Computed values

r2SCAN predicts that Mg6Pt5Ag (P2/m) has a ΔHf of -0.80 eV atom⁻¹.